Calculated properties

compound, space group, system, method, remark, result
wurtzite GaN, P63mc, "O_N-H_i, net spin 1 μB at charge +1 and 0 μB at charge 0, in a metastable form at charge 0", DD-r²SCAN, one charge is never the lowest (negative U); the pair isn't bound at some charges; such values missed their lab check, Franck–Condon relaxation energy in charge state +1 after a vertical transition from charge state 0 1.02 eV; Huang–Rhys factor S for relaxation in charge state +1 from the geometry of charge state 0 23; effective phonon frequency ħΩ for charge state +1 in the +1/0 configuration coordinate diagram 40 meV; Franck–Condon relaxation energy in charge state 0 after a vertical transition from charge state +1 0.64 eV; Huang–Rhys factor S for relaxation in charge state 0 from the geometry of charge state +1 17; effective phonon frequency ħΩ for charge state 0 in the +1/0 configuration coordinate diagram 32 meV
corundum (Al2O3), -, "point defect Cu_i, net spin 2 μB at charge +3 and 1 μB at charge +2", DFT-HSE06, such values missed their lab check, Franck–Condon relaxation energy in charge state +3 after a vertical transition from charge state +2 1.19 eV; Huang–Rhys factor S for relaxation in charge state +3 from the geometry of charge state +2 16; effective phonon frequency ħΩ for charge state +3 in the +3/+2 configuration coordinate diagram 64 meV; Franck–Condon relaxation energy in charge state +2 after a vertical transition from charge state +3 1.29 eV; Huang–Rhys factor S for relaxation in charge state +2 from the geometry of charge state +3 17; effective phonon frequency ħΩ for charge state +2 in the +3/+2 configuration coordinate diagram 66 meV
monoclinic HfO2, P21/c, "W on Hf's site next to a vacancy of O, on the O site with 3 Hf neighbours at a mean 2.08 Å, net spin 2 μB at charge +2 and 1 μB at charge +1, in a metastable form at charge +2 and +1", DFT-HSE06, such values missed their lab check, Franck–Condon relaxation energy in charge state +2 after a vertical transition from charge state +1 1.01 eV; Huang–Rhys factor S for relaxation in charge state +2 from the geometry of charge state +1 40; effective phonon frequency ħΩ for charge state +2 in the +2/+1 configuration coordinate diagram 20 meV; Franck–Condon relaxation energy in charge state +1 after a vertical transition from charge state +2 0.98 eV; Huang–Rhys factor S for relaxation in charge state +1 from the geometry of charge state +2 37; effective phonon frequency ħΩ for charge state +1 in the +2/+1 configuration coordinate diagram 21 meV
β-Ga2O3, C2/m, "Zn_Ga-H_i, on the Ga site with 4 O neighbours at a mean 1.84 Å, net spin 1 μB at charge +1 and 0 μB at charge 0", HISS, such values missed their lab check, Franck–Condon relaxation energy in charge state +1 after a vertical transition from charge state 0 1.27 eV; Huang–Rhys factor S for relaxation in charge state +1 from the geometry of charge state 0 34; effective phonon frequency ħΩ for charge state +1 in the +1/0 configuration coordinate diagram 32 meV; Franck–Condon relaxation energy in charge state 0 after a vertical transition from charge state +1 1.50 eV; Huang–Rhys factor S for relaxation in charge state 0 from the geometry of charge state +1 35; effective phonon frequency ħΩ for charge state 0 in the +1/0 configuration coordinate diagram 38 meV